{"compound": "tetragonal Fe7NiN2", "space_group": "I4/mmm", "method": "DFT-PBEsol", "formation energy from the elements [eV per atom]": -0.09}
{"compound": "SiSn", "space_group": "I213", "method": "WC", "DOS within ~0.4 eV of EF [states/eV per atom]": 0.386}
{"compound": "monoclinic CaPtAs2O8", "space_group": "C2/m", "system": "(001)-plane biaxial strain: +2%", "method": "PET-MAD-S 1.6 (machine-learned potential)", "V/N [A^3/atom]": 13.3}
{"compound": "trigonal Pt2CuB", "space_group": "P-3m1", "method": "hybrid DFT (HSE06)", "V/N [A^3/atom]": 13.2}